Calculated properties

According to PBEsol on HSE06 bands, electrons in ordered AlSb0.25As0.75 [#215] has a maximum phonon energy of 48 meV. According to r2SCAN meta-GGA, Sm2O2Se [#164] (for T = 300 K) has a cubic force at classical thermal amplitudes (% of harmonic) of 15, a 4ph percentage of the scattering rate of heat-carrying modes of 5 and a percentage contribution of tunneling to thermal conductivity of 1. At the r2SCAN + SOC level, electrons in orthorhombic La2TiO5 shows a 600 K Seebeck coefficient when doped to 1e+18 carriers per cubic centimeter of -728 uV/K, a 600 K Seebeck coefficient when doped to 1e+19 carriers per cubic centimeter of -530 uV/K, a 600 K Seebeck coefficient when doped to 1e+20 carriers per cubic centimeter of -332 uV/K and a 600 K Seebeck coefficient when doped to 1e+21 carriers per cubic centimeter of -139 uV/K. According to HSE06 hybrid DFT, InCrO4F [#12] has a high-frequency dielectric constant of 3.04, a refractive index n of 1.74, an optical birefringence of 0.105, a normal-incidence reflectance below the band gap of 0.073 and an electronic polarisability of 10.5 Å³ per formula unit. At the HSE06 + SOC level, holes in Na2La2Ti3O10 [I4/mmm] shows a largest ratio of power factor to scattering time at 300 K of 26 ×10¹⁰ W/(m K² s), a largest ratio of power factor to scattering time at 600 K of 45 ×10¹⁰ W/(m K² s) and a largest ratio of power factor to scattering time at 900 K of 52 ×10¹⁰ W/(m K² s). According to r2SCAN+rVV10 and r2SCAN, Ba8SrSb6 [#148] has an electron–LO-phonon coupling constant αe of 1.06, a conduction-band polaron binding energy of 17 meV, an effective mass of the electron polaron of 0.46 m₀, a Frohlich coupling strength for holes of 1.05, a binding energy E_pol of a hole polaron of 17 meV and a polaronic hole mass of 0.39 m₀. At the HSE06 hybrid DFT level, the Au 4f7/2 core level of RbAuUSe3 [#63] shows a binding energy with respect to the top of the valence band of 82.56 eV. At the r2SCAN+rVV10 level, AlSiAsS [#156] shows an ω_max of 515 cm⁻¹, a highest zone-center longitudinal optical phonon frequency of 515 cm⁻¹, a mean vibrational frequency of 267 cm⁻¹, a Debye characteristic temperature from the first moment of the phonon spectrum of 512 K, a width of the widest forbidden frequency range between phonon bands of 79 cm⁻¹ and a zero-point energy of 49.7 meV/atom.